Computed values

AlAsIn3P2Sb in P1 (+2% uniaxial strain parallel to [010]) was studied in PBEsol, where its strain energy per atom equals 1.849 meV per atom and its tension-positive uniaxial stress equals 1.135 GPa.

AsB3N2 in I-4m2 (+2.25% uniaxial strain parallel to [110]) was studied in r2SCAN, where its strain energy per atom equals 5.842 meV per atom and its tension-positive uniaxial stress equals 10.51 GPa.

ordered Ga0.75Al0.25P in P-4m2 (+1.5% (001) biaxial strain) was studied in LAK, where its strain energy per atom equals 4.967 meV per atom and its avg. in-plane stress (+ = tension) equals 2.385 GPa.

high-pressure clinoenstatite (magnesium metasilicate) (-0.75% (001) biaxial strain) was studied in PET-OMat-S (machine-learned potential), where its strain energy per atom equals 0.704 meV per atom and its avg. in-plane stress (+ = tension) equals -1.465 GPa.

CsNa2BiBr6 in R3 (-1.2% biaxial strain in the (0001) plane) was studied in PET-OMat-S (machine-learned potential), where its strain energy per atom equals 0.747 meV per atom and its avg. in-plane stress (+ = tension) equals -0.273 GPa.

Within PET-MAD-S 1.6 (machine-learned potential), ordered Mg0.8Zn0.2O in I4/m (+1% (100) biaxial strain) is found to have a strain energy per atom of 1.892 meV per atom and an avg. in-plane stress (+ = tension) of 3.187 GPa.

Within HSEsol, Ag10AuPt in Fmmm (+3% (100) biaxial strain) (remark: doubtful) is found to have a strain energy per atom of 17.34 meV per atom.

Within r2SCAN-L, C3Si2Zr in Imm2 (-2.4% (100) biaxial strain) is found to have a strain energy per atom of 21.07 meV per atom and an avg. in-plane stress (+ = tension) of -11.64 GPa.

Within r2SCAN, B4P3Sb in Amm2 (+1.5% uniaxial strain along [100]) is found to have a strain energy per atom of 2.886 meV per atom and a tension-positive uniaxial stress of 4.743 GPa.

Ga2S2Te in Cc (+3% uniaxial strain along [100], other dimensions held) was studied in PBEsol, where its strain energy per atom equals 3.584 meV per atom and its tension-positive uniaxial stress equals 1.425 GPa.

ordered CdS0.75Se0.25 in I4/mmm (+1% uniaxial strain parallel to [100]) was studied in r2SCAN-L, where its strain energy per atom equals 0.441 meV per atom and its tension-positive uniaxial stress equals 0.965 GPa.

Within PET-MAD-S 1.6+D3(BJ) (machine-learned potential), TeS2 in C2 (+2.25% shear strain between [001] and [010]) (remark: doubtful: it relaxed to a cell whose proportions differ from the given one's by over 8%) is found to have a strain energy per atom of 1.560 meV per atom and a shear stress σs of 0.757 GPa.

HgMg3Se3Te in P3m1 (+2.4% biaxial strain in the (11-20) plane) was studied in r2SCAN, where its strain energy per atom equals 6.963 meV per atom and its avg. in-plane stress (+ = tension) equals 1.651 GPa.

Within vdW-DF2, As4B4InN in R3m (+2.4% biaxial (10-10) strain at constant perpendicular cell length) is found to have a strain energy per atom of 13.60 meV per atom and an avg. in-plane stress (+ = tension) of 5.610 GPa.

β-Al2TiO5 in Cmcm (+2% uniaxial strain along [001]) was studied in PET-OMAD-S+D3(BJ) (machine-learned potential), where its strain energy per atom equals 2.916 meV per atom and its tension-positive uniaxial stress equals 4.498 GPa.

Within PBEsol, MgS2Se2Zn3 in R3m (+0.5% uniaxial strain parallel to [0001]) is found to have a strain energy per atom of 0.170 meV per atom and a tension-positive uniaxial stress of 0.505 GPa.

B19 WIr in Pmma (+1.5% biaxial strain in the (100) plane, other dimensions held) was studied in PET-OMat-S (machine-learned potential), where its strain energy per atom equals 14.87 meV per atom and its avg. in-plane stress (+ = tension) equals 10.14 GPa.

Within MACE-MPA-0 (machine-learned potential), Al2CO in R-3m (+3% biaxial strain in the (11-20) plane) is found to have a strain energy per atom of 16.44 meV per atom and an avg. in-plane stress (+ = tension) of 7.822 GPa.

Within PBEsol+D3(BJ), wurtzite zinc selenide in P63mc (-1.5% (10-10) biaxial strain) is found to have a strain energy per atom of 3.641 meV per atom and an avg. in-plane stress (+ = tension) of -1.812 GPa.

Within r2SCAN, Ga2In3N8Sc3 in P2/m (+1.2% (010) biaxial strain) is found to have a strain energy per atom of 4.191 meV per atom and an avg. in-plane stress (+ = tension) of 4.818 GPa.

Within PBEsol, orthorhombic indium vanadate (-1.5% (100) biaxial strain) is found to have a strain energy per atom of 2.143 meV per atom and an avg. in-plane stress (+ = tension) of -1.709 GPa.

Within PET-MAD-S 1.6 (machine-learned potential), GeTiV in P4/nmm ([001]–[110] shear strain: +3.6%) is found to have a strain energy per atom of 4.381 meV per atom and a shear stress σs of 2.619 GPa.

Within r2SCAN, Y2BiO2 in I4/mmm (+4.5% uniaxial strain along [100]) (remark: doubtful: the k-mesh, or the interpolation on it, may be too coarse) is found to have a strain energy per atom of 9.369 meV per atom and a tension-positive uniaxial stress of 3.564 GPa.

Within optB88-vdW, H2HfSe in R-3m (-2% (0001) biaxial strain) is found to have a strain energy per atom of 8.637 meV per atom and an avg. in-plane stress (+ = tension) of -5.650 GPa.

Within BEEF-vdW, AgCu2PS4 in Pmn21 (+0.8% uniaxial strain along [010]) is found to have a strain energy per atom of 0.212 meV per atom and a tension-positive uniaxial stress of 0.499 GPa.

Hg2S5SeZn4 in R3m (-1% (0001) biaxial strain) was studied in r2SCAN, where its strain energy per atom equals 1.616 meV per atom and its avg. in-plane stress (+ = tension) equals -1.188 GPa.

Within EAM (force field), fcc palladium (-0.8% uniaxial strain parallel to [111]) is found to have a strain energy per atom of 0.519 meV per atom and a tension-positive uniaxial stress of -1.407 GPa.

Within r2SCAN, H5IrSr2 in I4mm (+3.6% uniaxial strain parallel to [001]) is found to have a strain energy per atom of 4.754 meV per atom and a tension-positive uniaxial stress of 3.062 GPa.

Within r2SCAN, ScGaN2 in R-3m (+0.8% uniaxial strain along [11-20]) is found to have a strain energy per atom of 0.532 meV per atom and a tension-positive uniaxial stress of 2.346 GPa.

Within HSE06, barium disilicide in P6/mmm (-3% (11-20) biaxial strain) (remark: doubtful) is found to have a strain energy per atom of 11.05 meV per atom.

Within EAM (force field), Pt5W in P-62m (+2% uniaxial strain parallel to [1-100]) is found to have a strain energy per atom of 2.580 meV per atom and a tension-positive uniaxial stress of 2.461 GPa.

LuScB2O6 in R-3 (-1% uniaxial strain along [0001]) was studied in PBEsol, where its strain energy per atom equals 0.434 meV per atom and its tension-positive uniaxial stress equals -1.315 GPa.